With r2SCAN, we obtain for a Zn atom (bonded to 4 O; 3.48 Å from the defect) at an O vacancy holding one H (charge -1; as H on metal; the missing O was bonded to 1 In, 1 Ga and 1 Zn; nearest metals Zn at 1.6 Å, Ga at 2.0 Å, In at 2.5 Å, Ga at 3.2 Å and Zn at 3.7 Å) in InGaZnO4 in a low-density amorphous state at 4.75 g/cm³ (remark: such values missed their lab check; a learned potential made the glass; metals trap two of the electrons, and in HSE06 such forms are almost never as stable as charge +1) a ⁶⁷Zn C_Q of 32.5 MHz and an EFG tensor asymmetry of 0.71.

With ωB97X-D3(BJ), we obtain for the prereaction complex for gas-phase formation of MoO(OSi(OH)(OSiH3)2)F3 and HF from MoOF4 and Si(OH)2(OSiH3)2 (singlet; second reactant: a molecular model of a geminal silanol; surface modeled: silica) a d(H–F) for the bond formed by the reaction of 2.71 Å and a bond order (Mayer) of the H–F bond formed on going from reactants to products of 0.00.

With r²SCAN+rVV10, we obtain for a single Bi adatom on monolayer h-BN (unreacted with the surface) (remark: this method missed its lab check) an atomic binding energy to the surface, referenced to the atom in vacuum (positive if bound) of 0.18 eV.

With PBEsol on HSE06 geometries, we obtain for a vacancy–hydrogen defect pair (V(Al)–H(i)) in aluminum nitride (charge +1, spin 3/2, about Cs symmetry, nucleus: Al with 4 N at 1.87 to 1.90 Å, 1.9 Å from the atom with the most spin, mean of 2 alike) (remark: a state with opposed spins is lower; the ground state is unsure) an aluminum-27 nuclear quadrupole coupling eQV_zz/h of 4.40 MHz and a Voronoi atomic spin population ρ of 0.003 electrons.